[PBEsol] BeAu2F4 (space group I-42m): formation energy = -1.4 eV per atom
[r2SCAN] Rh3Co4Ni (space group Pm) (remark: doubtful: it includes the strain energy of another functional's geometry): formation energy = 0.0 eV per atom
[HSE06] Cd5HgSTe5 (space group Pmm2): formation energy = -0.5 eV per atom
[r²SCAN+SOC] Cu5Zn4Ga (space group P4/mmm) (remark: doubtful: it includes the strain energy of another functional's geometry): formation energy = -0.1 eV per atom